Calculated properties

a-In-Zn-O (cation ratio In:Zn = 1:2), O atom (of a hydroxyl; neighbours Zn at 1.97 Å (which has 4 O), Zn at 2.02 Å (4 O), Zn at 2.14 Å (4 O); H at 0.969 Å; 0.97 Å from the defect) at interstitial H (charge -1; as a hydroxyl; nearest metals Zn at 2.5 Å, Zn at 2.6 Å, Zn at 2.7 Å, Zn at 2.8 Å and Zn at 2.9 Å)
functional: LAK on r2SCAN geometries
remark: such values missed their lab check; a learned potential made the glass; it may ionize in a larger cell; metals trap two of the electrons, and in HSE06 such forms are almost never as stable as charge +1; includes a lasting rearrangement of the glass
¹⁷O QCC (C_Q): -7.11 MHz
ηQ: 0.10